Simulation summary

reaction Co(acac)* + H* → Co* + Hacac* on Co/Si-terminated CoSi(100), Hacac: acetylacetone (enol), acac: acetylacetonate
functional: rev-vdW-DF2
remark: the saddle is only one stage's, and another may be higher; DFT didn't follow the whole path
TS Co···O distance (bond cleavage): 2.06 angstrom
O-H bond length in the transition state (forming bond): 0.98 angstrom
absolute value of the transition-state imaginary frequency, frozen slab: 70 cm-1
Bader charge on the adsorbate in the transition state (net): -1.10 e
change in forward activation energy on including zero-point energy: 0.11 eV